DFT results

Calculations on the (100) face of SnCaSe2 (space group I41/amd) with r2SCAN+rVV10 yield a surface energy σ of 0.39 J m⁻².
With r²SCAN, we obtain for the (001) surface of Cd2PbAs4 (space group Pnma) a surface energy σ of 0.34 J m⁻².
With r²SCAN, we obtain for the (100) surface of W15FeB16 (space group C2) a surface energy σ of 3.22 J m⁻².
Calculations on the (101) surface of Ba2SiSe2S2 (space group P21/m) with r²SCAN yield a surface energy σ of 0.35 J m⁻².
With r2SCAN+rVV10, we obtain for the (111) face of Zn2Zr4N (space group Fd-3m) a surface energy σ of 2.10 J m⁻².
With r2SCAN+rVV10, we obtain for the (210) face of ZnLa2O4 (space group Pnma) a surface energy σ of 0.81 J m⁻².
Calculations on the (22-1) surface of CaNiGe2O6 (space group C2/c) with r2SCAN+U yield a surface energy σ of 1.07 J m⁻².
With r²SCAN, we obtain for the (001) surface of Zn16ZrTi7O32 (space group C2/m) a surface energy σ of 1.15 J m⁻².
Calculations on the (100) face of Pd5CuSe8 (space group C2/m) with r²SCAN yield a surface energy σ of 0.46 J m⁻².
Calculations on the (150) face of Ga4NiY (space group Cmcm) (non-spin-polarized) with r²SCAN yield a surface energy σ of 1.21 J m⁻².
Calculations on the (210) face of SnRh3B (space group P4/mbm) with r²SCAN yield a surface energy σ of 1.87 J m⁻².
Calculations on the (100) face of Tl3Er5 (space group I4/mcm) with r2SCAN+rVV10 yield a surface energy σ of 1.31 J m⁻².
With r²SCAN, we obtain for the (411) surface of Ga16AsN15 (space group Im-3m) (remark: perhaps lowered by a distortion) a surface energy σ of 0.57 J m⁻².
Calculations on the (100) face of ZrSi26C27 (space group F-43m) with r²SCAN (remark: may be polar) yield a surface energy σ of 3.46 J m⁻².
Calculations on the (010) face of Zn5Mo (space group Cmmm) with r²SCAN yield a surface energy σ of 1.37 J m⁻².
With r2SCAN+rVV10, we obtain for the (100) face of HgGeSe (space group P21/m) a surface energy σ of 0.37 J m⁻².
With r2SCAN+rVV10, we obtain for the (011) face of InPbLiO4 (space group Imma) a surface energy σ of 1.26 J m⁻².
Calculations on the (20-21) face of FeTaB (space group P-62m) with r²SCAN yield a surface energy σ of 3.39 J m⁻².
Calculations on the (11-20) face of Ga2RhFe4 (space group R-3m) with r²SCAN yield a surface energy σ of 1.88 J m⁻².
Calculations on the (11-20) face of In7Te10 (space group R32) with r2SCAN+rVV10 yield a surface energy σ of 0.30 J m⁻².
With r²SCAN, we obtain for the (100) face of A-site-ordered perovskite Mn4Cu3SmO12 a surface energy σ of 1.54 J m⁻².
Calculations on the (10-10) face of SbTe2 (space group P-3m1) with r2SCAN+rVV10 yield a surface energy σ of 0.26 J m⁻².
With r2SCAN+rVV10, we obtain for the (10-4) face of β-P4S5 a surface energy σ of 0.18 J m⁻².
With r²SCAN, we obtain for the (110) surface of FeCo5Al4 (space group P4/mmm) a surface energy σ of 2.33 J m⁻².
Calculations on the (010) face of Sn4La3 (space group Cmcm) (alternative slab cut) with r²SCAN yield a surface energy σ of 0.73 J m⁻².
With r²SCAN, we obtain for the (010) face of NiY2S (space group Cmcm) (non-spin-polarized) a surface energy σ of 0.68 J m⁻².
Calculations on the (101) face of stannite ZnCu2SiTe4 (space group I-42m) with r²SCAN yield a surface energy σ of 0.42 J m⁻².
Calculations on the (010) face of Pb3Sr7N2 (space group Cmmm) with r²SCAN yield a surface energy σ of 0.64 J m⁻².
Calculations on the (0001) surface of Li2CuZn2 (space group R-3m) with r²SCAN yield a surface energy σ of 0.66 J m⁻².
With r²SCAN, we obtain for the (100) face of ordered Ga0.875Al0.125P (space group F-43m) a surface energy σ of 1.25 J m⁻².
Calculations on the (001) surface of Zr2Co2Zn (space group Immm) with r²SCAN yield a surface energy σ of 2.07 J m⁻².
With r²SCAN, we obtain for the (120) face of In3Au (space group P42/n) a surface energy σ of 0.46 J m⁻².